First-principles data

compound & case & theory & remark & ¹¹⁵In quadrupolar coupling constant C_Q [MHz] \\
\hline
amorphous InGaZnO4 cooled from the melt at 3 K/ps & In atom (bonded to 6 O; to 5 O without the defect; 2.88 Å from the defect) at interstitial H (charge -1; as a hydroxyl; nearest metals Ga at 2.4 Å, Zn at 2.6 Å, Ga at 2.6 Å, In at 2.7 Å and In at 2.9 Å) & LAK on r2SCAN geometries & such values missed their lab check, which had only other elements; a learned potential made the glass; metals trap two of the electrons, and in HSE06 such forms are almost never as stable as charge +1; includes a lasting rearrangement of the glass; the sign means little, as η is near 1 & 81 \\